compound; symmetry; system; functional; result
Zr2Se3; R-3; -; DFT (r2SCAN); "shear modulus 43 GPa; Young's modulus 108 GPa"
KCuTe; P63/mmc; -; Boltzmann equation in r²SCAN+rVV10; "ratio of the best direction's lattice thermal conductivity to the worst's at 300 K by the Boltzmann equation in r2SCAN 3.10; lattice thermal conductivity in its worst direction at 300 K by the Boltzmann equation in r2SCAN 1.28 W/(m K); mean width of the phonons, as a share of their frequency, in r2SCAN with dispersion forces at 300 K 2.1 %; mean lattice thermal conductivity at 300 K by the Boltzmann equation in r2SCAN 3.08 W/(m K)"
Cs2CdSnO4; I-4; -; DFT (r2SCAN); energy of formation -1.58 eV/atom
MgBe2Se3; Cmc21; temperature: 300; r²SCAN+rVV10; "lattice thermal conductivity in its best direction at 300 K by the Boltzmann equation in r2SCAN 20.57 W/(m K); mean lattice thermal conductivity with one isotope of each element at 300 K by the Boltzmann equation in r2SCAN 22.03 W/(m K); share of the heat-carrying phonons' scattering that is by four-phonon collisions at 300 K by the Boltzmann equation in r2SCAN 6.8 %; free path beyond which half of the heat is carried at 300 K by the Boltzmann equation in r2SCAN 166.7 nm; lattice thermal conductivity along a at 300 K by the Boltzmann equation in r2SCAN 18.11 W/(m K); lattice thermal conductivity along b at 300 K by the Boltzmann equation in r2SCAN 20.28 W/(m K)"